Simulation summary

| Compound | Case | Theory | Remark | Result |
|---|---|---|---|---|
| gaseous n-C4F9 | name: nonafluorobutyl radical | binary-encounter-Bethe (BEB) theory on G0W0 levels//ωB97X-D3(BJ) | not checked against measurements | σ_ion (total, electron impact, 12 eV) 0.0543 Å²; σ_ion (total, electron impact, 15 eV) 0.208 Å²; σ_ion (total, electron impact, 20 eV) 1.59 Å²; σ_ion (total, electron impact, 30 eV) 6.22 Å²; σ_ion (total, electron impact, 50 eV) 11.9 Å²; σ_ion (total, electron impact, 70 eV) 14.5 Å² |
| one Nb atom adsorbed on clean p(2×2)-reconstructed Si(100) with asymmetric dimers | - | HSE06//r²SCAN+rVV10 | the same calculation in r2SCAN+rVV10 missed its lab check on barriers; assumes that the spin changes freely along the path | minimum activation energy for surface diffusion by hopping 1.562 eV |
| the gas-phase oxidative addition NbCp(CO)3 + CH3OH → NbH(CH3O)Cp(CO)3 | - | ωB97M-V//ωB97X-D3(BJ) | this method missed its lab check on activation energies | activation enthalpy at 298 K relative to the separated reactants on the singlet surface 40.3 kJ/mol |
| CH3CH2I* → C2H5* + I* on Rh(111) precovered with 5.0 I/nm² | 1.01 nm² cell | r²SCAN+rVV10//rev-vdW-DF2 | the same calculation in rev-vdW-DF2 missed its lab check on clean surfaces' barriers; any barrier to entering the layer is left out; the slab's lower magnetic state isn't used | transition-state level on the energy profile, with the gas-phase reactant as zero 0.05 eV |